Calculated properties

At the optB88-vdW//rev-vdW-DF2 level, the reaction Mo((CH3)3CN)(N(CH3)2)* → Mo((CH3)3CN)* + N(CH3)2* on Si-terminated tetragonal MoSi2(112) (remark: the same calculation in rev-vdW-DF2 missed its lab check; only an estimate, as no saddle converged) shows an activation barrier from the adsorbed reactant of 0.78 eV. At the RPBE//rev-vdW-DF2 level, CH3C* → CH2C* + H* on the Al-terminated Al3Ta(110) surface shows an activation barrier from the adsorbed reactant of 1.35 eV. According to rev-vdW-DF2, the reaction CH3NH2* → CH2NH2* + H* on Si-terminated CoSi2(111) (remark: this method missed its lab check) has an activation barrier from the adsorbed reactant of 1.44 eV and an energy of the transition state relative to the gas-phase reactant of 0.27 eV. According to RPBE//rev-vdW-DF2, bond scission in CH2C* to give CH2* and C* on the C49-TiSi2(021) slab terminated by Si atoms (bulk cell with a < c < b) has an activation barrier from the adsorbed reactant of 1.13 eV. According to optB88-vdW//rev-vdW-DF2, the reaction CH2CHCH2O* → CH2CHCH2* + O* on Ru(0001) (remark: the same calculation in rev-vdW-DF2 missed its lab check) has an activation barrier from the adsorbed reactant of 0.55 eV. According to optB88-vdW//rev-vdW-DF2, the reaction AlH* → Al* + H* on Mo(110) (remark: the same calculation in rev-vdW-DF2 missed its lab check) has an activation barrier from the adsorbed reactant of 0.15 eV. According to RPBE//rev-vdW-DF2, Al(C2H5)2Cl(ads) → Al(C2H5)Cl(ads) + C2H5(ads) on RuAl(100) with Al termination (remark: the saddle has no imaginary mode on a rigid slab) has an activation barrier from the adsorbed reactant of 0.49 eV and an energy of the transition state relative to the gas-phase reactant of -0.26 eV. According to RPBE//rev-vdW-DF2, the reaction HCl* → Cl* + H* on Al/Ni-terminated NiAl(110) has an activation barrier from the adsorbed reactant of 0.31 eV and an energy of the transition state relative to the gas-phase reactant of 0.31 eV. According to rev-vdW-DF2, the elementary step CH3CH2CH2* → CH3CH2CH* + H* at the Al/Sc-terminated (111) surface of Al3Sc (remark: this method missed its lab check) has an activation barrier from the adsorbed reactant of 0.92 eV. At the optB88-vdW//rev-vdW-DF2 level, HCOOH* → CHOH* + O* on Ir(111) precovered with 11.6 F/nm² (1.03 nm² cell) (remark: the same calculation in rev-vdW-DF2 missed its lab check on clean surfaces' barriers) shows an activation barrier from the adsorbed reactant of 1.85 eV, a reverse activation barrier from the separately adsorbed products of 1.45 eV and an energy of the transition state less that on the clean surface, both relative to the gas of -0.12 eV. At the rev-vdW-DF2 level, CCCHCC(ads) → CHCC(ads) + C2(ads) on Al-terminated theta-CuAl2(001) (remark: this method missed its lab check) shows an activation barrier from the adsorbed reactant of 0.74 eV. At the optB88-vdW//rev-vdW-DF2 level, the surface reaction (CH3)2NNH2_ads → N(CH3)2_ads + NH2_ads on Rh(111) with a N precoverage of 6.0 × 10¹⁴ atoms/cm² (1.01 nm² cell) (remark: the same calculation in rev-vdW-DF2 missed its lab check on clean surfaces' barriers; the layer has a lower arrangement that the search missed; the layer rearranges into a higher form than its reference, and a lower one may exist) shows an activation barrier from the adsorbed reactant of 0.71 eV, a reverse activation barrier from the separately adsorbed products of 1.05 eV and an energy of the transition state less that on the clean surface, both relative to the gas of 0.30 eV.